First-principles data

1. hexagonal SiC (4H, P6₃mc) with 1.3×10²¹ Ga atoms/cm³ occupying 2.78% of the C positions, periodic supercell, dopant charge state q = 0, h site next to 4 Si, undoped r2SCAN cell parameters, site point group 3m, SOC not included: HSE06 on r2SCAN geometries (remark: not checked against measurements; another form is close in energy, and other methods may prefer it; the valence band edge is ill-defined) computed mean energy of the lowest majority-spin impurity band in the gap (above the valence band edge) 0.23 eV, computed bottom of the lowest majority-spin impurity band in the gap (above the valence band edge) 0.08 eV, computed top of the lowest majority-spin impurity band in the gap (above the valence band edge) 0.56 eV, filling fraction of the lowest in-gap impurity band in the majority spin channel 100 %, share on Ga of the lowest majority-spin impurity band in the gap 32 %, share on Ga's neighbors of the lowest majority-spin impurity band in the gap 27 %